First-principles data

formula & case & method & remark & Fermi energy relative to the Ge VBM at which charge states 0 and -1 are equally stable [eV] \\
\hline
interstitial H near the interface of GeO2 on Ge(110) & 1.3 Å into the amorphous GeO2 from interface 2, bonded to 1 O at charge +1, bonded to 1 O at charge -1 & HISS & one site in one model; a metastable level in HSE06; its rebonding leaves an atom further out short of a bond; the H stays a proton, with its electrons on the stack's own atoms; its depth differs with its charge; the same calculation in HSE06 missed its lab check & 0.84 \\